DFT results

Pt4UB (space group P6/mmm)
functional: GGA-PBEsol
magnetization M: 0.35 μ_B/atom